Task: estimate the DD-PBE0 on HSE06 geometries result for a B dopant on a Ge site in hexagonal germanium oxide (charge 0, spin 1/2, about C1 symmetry, nucleus: Ge with 4 O at 1.73 to 1.78 Å, 1.78 Å from the atom with the most spin) (remark: the sign means little, as η is near 1).
Answer: germanium-73 quadrupole coupling constant (QCC) 7.52 MHz